At the HSE06 band edges on the r²SCAN+rVV10 line-up level, a shorted capacitor of tetragonal (P4mm) KNbO3 (001) between TiN(001) electrodes (17 cation planes thick, ending in KO, rock-salt TiN strained to fit the film, started as one domain, polarity named as it started) (remark: this method missed its lab check; the electrode is strained by up to 6.0%; the film split into two opposed domains, so its polarization and field are only means; carriers spilled into the film in r2SCAN+rVV10, so barriers and fields reflect a pinned band edge, not the interface; rough, as the potential in the film isn't linear) shows an electron barrier height for polarization directed away from the interface of -0.26 eV, an electron SBH at the interface on the head side of the polarization vector of -0.24 eV, a p-type SBH (polarization away from the interface) of 3.14 eV and a hole Schottky barrier height with polarization pointing toward the interface of 3.12 eV.
At the PBEsol with a finer k-mesh on r²SCAN+rVV10 geometries level, an orthorhombic (Pca2_1) Hf0.5Zr0.5O2(001) ferroelectric capacitor with Ti-terminated TiN(111) electrodes at zero bias (8-cation-plane film, ordered alloy, TiN (rock salt) strained in-plane to the film, abrupt interfaces, single domain, P referenced to cubic fluorite, Pt replacing the metal in the electrode's interfacial plane at the top interface, P pointing away from the top interface) (remark: the same calculation in HSE06 missed its lab check; an electrode reconstructed; the film became distorted at an interface) shows an electron barrier height for polarization directed away from the interface of 2.30 eV, an electron SBH at the interface on the head side of the polarization vector of 0.44 eV, a p-type SBH (polarization away from the interface) of 1.71 eV and a hole Schottky barrier height with polarization pointing toward the interface of 3.57 eV.
At the RPBE on r²SCAN+rVV10 geometries level, a short-circuited Pt(111)/wurtzite AlN(0001)/Pt(111) capacitor (8 cation planes thick, fcc Pt strained to fit the film, abrupt single-domain model, with 1 N added for each outermost cation at its top interface, polarized toward the top interface) (remark: the same calculation in HSE06 missed its lab check; an electrode reconstructed) shows an electron barrier height for polarization directed away from the interface of 2.99 eV, an electron SBH at the interface on the head side of the polarization vector of 1.91 eV, a p-type SBH (polarization away from the interface) of 1.31 eV and a hole Schottky barrier height with polarization pointing toward the interface of 2.40 eV.
According to LDA on r²SCAN+rVV10 geometries, a ferroelectric o-phase (Pca21) HfO2 (111) layer between two grounded Ru (0001) contacts (hcp ruthenium constrained to the film's in-plane cell, film 8 cationic layers thick, one domain, sharp interfaces, polarization defined against the cubic fluorite parent) (remark: the same calculation in HSE06 missed its lab check) has an electron barrier height for polarization directed away from the interface of 1.74 eV, an electron SBH at the interface on the head side of the polarization vector of 1.95 eV, a p-type SBH (polarization away from the interface) of 2.54 eV and a hole Schottky barrier height with polarization pointing toward the interface of 2.33 eV.
According to TASK on r²SCAN+rVV10 geometries, an orthorhombic (Pca2_1) HfO2(001) ferroelectric capacitor with Ti-terminated TiN(111) electrodes at zero bias (8 cation planes thick, rock-salt TiN strained to fit the film, abrupt single-domain model, polarization counted from cubic fluorite, with 1/2 O added for each outermost cation at its top interface, polarized toward the top interface) (remark: the same calculation in HSE06 missed its lab check) has an electron barrier height for polarization directed away from the interface of 1.45 eV, an electron SBH at the interface on the head side of the polarization vector of 1.14 eV, a p-type SBH (polarization away from the interface) of 4.38 eV and a hole Schottky barrier height with polarization pointing toward the interface of 4.69 eV.
According to LDA on r²SCAN+rVV10 geometries, a shorted capacitor of wurtzite Al0.67Sc0.33N (0001) between Mo(110) electrodes (8 cation planes thick, ordered alloy with zigzag chains of the rarer cation, bcc Mo strained to fit the film, single domain, with 1/3 O added for each outermost cation at its top interface, polarized toward the top interface) (remark: the same calculation in HSE06 missed its lab check; an interface reacted) has an electron barrier height for polarization directed away from the interface of 0.71 eV, an electron SBH at the interface on the head side of the polarization vector of 0.93 eV, a p-type SBH (polarization away from the interface) of 2.06 eV and a hole Schottky barrier height with polarization pointing toward the interface of 1.84 eV.
At the LDA on r²SCAN+rVV10 geometries level, an orthorhombic (Pca2_1) Hf0.5Zr0.5O2(001) ferroelectric capacitor with Ti-terminated TiB2(0001) electrodes at zero bias (8 cation layers thick, ordered alloy, AlB2-type TiB2 strained to match the film, abrupt interfaces, single domain, polarization relative to cubic fluorite) (remark: the same calculation in HSE06 missed its lab check; a band edge is near the Fermi level in r2SCAN+rVV10, so carriers may spill into the film; electrons in the film probably pin an interface's barrier) shows an electron SBH at the interface on the head side of the polarization vector of 0.15 eV.
At the PBEsol on r²SCAN+rVV10 geometries level, a shorted capacitor of polar (Pca21) Hf0.5Zr0.5O2 (111) between Rh(111) electrodes (6 cation planes thick, ordered alloy, fcc Rh strained to fit the film, abrupt single-domain model, polarization counted from cubic fluorite, with 1/2 H added for each outermost cation at its top interface, polarized away from the top interface) (remark: the same calculation in HSE06 missed its lab check) shows an electron barrier height for polarization directed away from the interface of 1.88 eV, an electron SBH at the interface on the head side of the polarization vector of 1.91 eV, a p-type SBH (polarization away from the interface) of 2.13 eV and a hole Schottky barrier height with polarization pointing toward the interface of 2.11 eV.
At the LDA on r²SCAN+rVV10 geometries level, a ferroelectric o-phase (Pca21) HfO2 (001) layer between two grounded Mo (110) contacts (10 cation layers thick, bcc Mo strained to match the film, single domain with abrupt interfaces, polarization relative to cubic fluorite) (remark: the same calculation in HSE06 missed its lab check) shows an electron barrier height for polarization directed away from the interface of 1.57 eV, an electron SBH at the interface on the head side of the polarization vector of 1.99 eV, a p-type SBH (polarization away from the interface) of 2.73 eV and a hole Schottky barrier height with polarization pointing toward the interface of 2.31 eV.
At the LDA on r²SCAN+rVV10 geometries level, a ferroelectric o-phase (Pca21) ZrO2 (001) layer between two grounded Re (0001) contacts (hcp rhenium constrained to the film's in-plane cell, film 8 cationic layers thick, one domain, sharp interfaces, polarization defined against the cubic fluorite parent) (remark: the same calculation in HSE06 missed its lab check; the electrode is strained by up to 6.0%) shows an electron barrier height for polarization directed away from the interface of 1.15 eV, an electron SBH at the interface on the head side of the polarization vector of 1.96 eV, a p-type SBH (polarization away from the interface) of 2.69 eV and a hole Schottky barrier height with polarization pointing toward the interface of 1.88 eV.
At the PBEsol with a finer k-mesh on r²SCAN+rVV10 geometries level, a short-circuited W(110)/wurtzite Al0.67Sc0.33N(0001)/W(110) capacitor (8 cation planes thick, ordered alloy with zigzag chains of the rarer cation, bcc W strained to fit the film, abrupt single-domain model, with 1 N added for each outermost cation at its top interface, polarized toward the top interface) (remark: the same calculation in HSE06 missed its lab check) shows an electron barrier height for polarization directed away from the interface of 0.79 eV, an electron SBH at the interface on the head side of the polarization vector of 1.62 eV, a p-type SBH (polarization away from the interface) of 2.11 eV and a hole Schottky barrier height with polarization pointing toward the interface of 1.28 eV.
At the r²SCAN+rVV10 level, a shorted capacitor of wurtzite Al0.67Sc0.33N (0001) on Mo(110) and under Ru(0001) (8 cation planes thick, ordered alloy with zigzag chains of the rarer cation, bcc Mo and hcp Ru strained to fit the film, abrupt single-domain model, polarized away from the top interface) (remark: the same calculation in HSE06 missed its lab check) shows an electron barrier height for polarization directed away from the interface of 1.57 eV, an electron SBH at the interface on the head side of the polarization vector of 1.36 eV, a p-type SBH (polarization away from the interface) of 1.69 eV and a hole Schottky barrier height with polarization pointing toward the interface of 1.90 eV.
At the HSE06 band edges on the r²SCAN+rVV10 line-up level, a shorted capacitor of tetragonal (P4mm) PbZr0.5Ti0.5O3 (001) between V(001) electrodes (16 cation planes thick, ending in (Zr,Ti)O2 below and PbO above, ordered alloy, bcc V strained to fit the film, single domain, polarized away from the top interface) (remark: this method missed its lab check; the electrode is strained by up to 5.3%; an interface reacted; carriers spilled into the film in r2SCAN+rVV10, so barriers and fields reflect a pinned band edge, not the interface) shows an electron barrier height for polarization directed away from the interface of 1.53 eV, an electron SBH at the interface on the head side of the polarization vector of -0.04 eV, a p-type SBH (polarization away from the interface) of 2.03 eV and a hole Schottky barrier height with polarization pointing toward the interface of 3.60 eV.
At the spin-polarized r²SCAN+rVV10 on geometries relaxed without spin level, a shorted capacitor of wurtzite Al0.67Sc0.33N (0001) on Pt(111) and under Ti(0001) (8 cation planes thick, ordered alloy with zigzag chains of the rarer cation, fcc Pt and hcp Ti strained to fit the film, single domain, polarized toward the top interface) (remark: the same calculation in HSE06 missed its lab check; an electrode reconstructed; an interface reacted) shows an electron barrier height for polarization directed away from the interface of 1.51 eV, an electron SBH at the interface on the head side of the polarization vector of 0.87 eV, a p-type SBH (polarization away from the interface) of 1.47 eV and a hole Schottky barrier height with polarization pointing toward the interface of 2.11 eV.
According to PBEsol with a finer k-mesh on r²SCAN+rVV10 geometries, a shorted PbTiO3-based FeCAP (P4mm phase, (001) orientation) with Ir(001) electrodes (16 cation-plane slab terminated by TiO2 at the bottom and PbO at the top, Ir electrodes (fcc) strained in-plane to the film, abrupt interfaces, single domain, P down (toward the bottom interface)) (remark: the same calculation in HSE06 missed its lab check; carriers spilled into the film in r2SCAN+rVV10, so barriers and fields reflect a pinned band edge, not the interface) has an electron barrier height for polarization directed away from the interface of 0.60 eV, an electron SBH at the interface on the head side of the polarization vector of -0.41 eV, a p-type SBH (polarization away from the interface) of 1.03 eV and a hole Schottky barrier height with polarization pointing toward the interface of 2.05 eV.
At the PBEsol on r²SCAN+rVV10 geometries level, an orthorhombic (Pca2_1) Hf0.5Zr0.5O2(001) ferroelectric capacitor with O-terminated RuO2(100) electrodes at zero bias (8 cation planes thick, ordered alloy, rutile RuO2 strained to fit the film, abrupt single-domain model, polarization counted from cubic fluorite, with 1 O added for each outermost cation at its top interface, polarized away from the top interface) (remark: the same calculation in HSE06 missed its lab check; sensitive to spin) shows an electron barrier height for polarization directed away from the interface of 3.41 eV, an electron SBH at the interface on the head side of the polarization vector of 1.73 eV, a p-type SBH (polarization away from the interface) of 0.63 eV and a hole Schottky barrier height with polarization pointing toward the interface of 2.31 eV.
At the PBEsol on r²SCAN+rVV10 geometries level, a short-circuited IrO2(101)/ZnO(0001)/IrO2(101) capacitor with a wurtzite film and O-terminated electrodes (8 cation planes thick, rutile IrO2 strained to fit the film, abrupt single-domain model) (remark: the same calculation in HSE06 missed its lab check; sensitive to spin; a band edge is near the Fermi level in r2SCAN+rVV10, so carriers may spill into the film) shows an electron barrier height for polarization directed away from the interface of 0.28 eV, an electron SBH at the interface on the head side of the polarization vector of -0.31 eV, a p-type SBH (polarization away from the interface) of 0.44 eV and a hole Schottky barrier height with polarization pointing toward the interface of 1.03 eV.
At the TASK on r²SCAN+rVV10 geometries level, a shorted Hf0.5Zr0.5O2-based FeCAP (Pca21 phase, (001) orientation) with CoSi2(001) electrodes terminated by silicon (8 cation planes thick, ordered alloy, fluorite-type CoSi2 strained to fit the film, abrupt single-domain model, polarization counted from cubic fluorite, with 1/2 O added for each outermost cation at its top interface, polarized away from the top interface) (remark: the same calculation in HSE06 missed its lab check; the electrode is strained by up to 5.1%) shows an electron barrier height for polarization directed away from the interface of 3.03 eV, an electron SBH at the interface on the head side of the polarization vector of 2.06 eV, a p-type SBH (polarization away from the interface) of 2.29 eV and a hole Schottky barrier height with polarization pointing toward the interface of 3.25 eV.
At the r²SCAN+rVV10 level, a metal–ferroelectric–metal stack (P4mm KNbO3 (001) film, VN (001) electrodes, short-circuited) (16 cation planes thick, ending in NbO2 below and KO above, rock-salt VN strained to fit the film, started as one domain, polarized toward the top interface, polarity named as it started) (remark: the same calculation in HSE06 missed its lab check; the film split into two opposed domains, so its polarization and field are only means; carriers spilled into the film in r2SCAN+rVV10, so barriers and fields reflect a pinned band edge, not the interface; rough, as the potential in the film isn't linear) shows an electron barrier height for polarization directed away from the interface of -0.33 eV, an electron SBH at the interface on the head side of the polarization vector of -0.68 eV, a p-type SBH (polarization away from the interface) of 2.25 eV and a hole Schottky barrier height with polarization pointing toward the interface of 2.60 eV.
According to LDA on r²SCAN+rVV10 geometries, a metal-ferroelectric-metal stack of (111)-oriented Pca2_1 Hf0.5Zr0.5O2 and Pt(111) electrodes at zero bias (6 cation planes thick, ordered alloy, fcc Pt strained to fit the film, abrupt single-domain model, polarization counted from cubic fluorite, with 1 O added for each outermost cation at its top interface, polarized away from the top interface) (remark: the same calculation in HSE06 missed its lab check; an electrode reconstructed) has an electron barrier height for polarization directed away from the interface of 2.63 eV, an electron SBH at the interface on the head side of the polarization vector of 2.05 eV, a p-type SBH (polarization away from the interface) of 1.32 eV and a hole Schottky barrier height with polarization pointing toward the interface of 1.90 eV.